Within DFT-r2SCAN, orthorhombic GaInOY₄ [Cmcm] is found to have an absorption of a small sphere in water (400 to 700 nm) of 23 μm²/μm³ and an absorption of a small sphere in water (700 to 1350 nm) of 5.4 μm²/μm³.
Within DFT-r2SCAN, tetragonal AlCu₂Hf₂ [P4/mbm] is found to have an absorption of a small sphere in water (400 to 700 nm) of 16 μm²/μm³ and an absorption of a small sphere in water (700 to 1350 nm) of 4.4 μm²/μm³.
Within DFT-r2SCAN, orthorhombic PtTh₃ [Cmcm] is found to have an absorption of a small sphere in water (400 to 700 nm) of 12 μm²/μm³ and an absorption of a small sphere in water (700 to 1350 nm) of 2.8 μm²/μm³.
tetragonal Al₃CuY₂Zn₄ [P4̄m2] was studied in DFT-r2SCAN, where its absorption of a small sphere in water (400 to 700 nm) equals 15 μm²/μm³ and its absorption of a small sphere in water (700 to 1350 nm) equals 6.8 μm²/μm³.
rhombohedral As₃CSe₄Y₈ [R3̄m] was studied in DFT-r2SCAN, where its absorption of a small sphere in water (400 to 700 nm) equals 9.7 μm²/μm³ and its absorption of a small sphere in water (700 to 1350 nm) equals 19 μm²/μm³.
Sr7Sb3O2 [I4/mmm] was studied in r2SCAN+rVV10, where its absorption of a small sphere in water (400 to 700 nm) equals 4.1 μm²/μm³ and its absorption of a small sphere in water (700 to 1350 nm) equals 10 μm²/μm³.
NdMgGa [P-62m] was studied in DFT-r2SCAN, where its absorption of a small sphere in water (400 to 700 nm) equals 16 μm²/μm³ and its absorption of a small sphere in water (700 to 1350 nm) equals 3.6 μm²/μm³.
Within DFT-r2SCAN, orthorhombic Ir₂Si₂Y₃ [Cmcm] is found to have an absorption of a small sphere in water (400 to 700 nm) of 16 μm²/μm³ and an absorption of a small sphere in water (700 to 1350 nm) of 5.7 μm²/μm³.